Q: What does DD-PBE0 on HSE06 geometries give for F on O's site next to Ti on Hf's site in HfO2 [Pca21] (charge -1, spin 1, on the O site with 3 Hf at a mean 2.10 Å, about C1 symmetry, nucleus: O with 3 Hf at 2.09 to 2.18 Å and 1 Ti at 2.23 Å, 2.23 Å from the atom with the most spin) (remark: the electron may be partly the host's own)?
A: The a_iso(¹⁷O) is 1.05 MHz, the ¹⁷O anisotropic HFCC A_aniso (A∥ = A_iso + 2A_aniso) is 0.88 MHz, the ¹⁷O quadrupolar coupling constant CQ is -1.22 MHz and the spin-up minus spin-down electron count in the atom's Voronoi cell is 0.037 electrons.

Q: What does PBEsol on HSE06 geometries give for N on O's site next to Zr on Al's site in alpha-Al2O3 [R-3c] (charge -1, spin 1/2, about C1 symmetry, nucleus: O with 3 Al at 1.80 to 1.95 Å and 1 Zr at 2.09 Å, 2.09 Å from the atom with the most spin)?
A: The a_iso(¹⁷O) is 2.21 MHz, the ¹⁷O anisotropic HFCC A_aniso (A∥ = A_iso + 2A_aniso) is -6.62 MHz, the ¹⁷O quadrupolar coupling constant CQ is 2.15 MHz and the spin-up minus spin-down electron count in the atom's Voronoi cell is 0.073 electrons.